Computed values

| formula | space group | system | theory | remark | result |
|---|---|---|---|---|---|
| tetragonal MnN | I4/mmm | -1% (001) biaxial strain | PBEsol | - | out-of-plane strain normal to (001) 0.513 % |
| hexagonal SrHOBr | P63mc | - | r2SCAN | - | Debye temperature Θ_D from the average sound velocity 251.4 K |
| hexagonal BaF2 | P63/mmc | 12 GPa | r2SCAN | - | hole effective mass (harmonic mean over directions) 2.029 m₀; median optical transition energy E_med 14.13 eV |
| monoclinic Mn8Te3Se5 | Cm | - | HSE06 | not the ground state; doubtful: it includes the strain energy of another functional's geometry | ΔE_f -0.41 eV atom⁻¹ |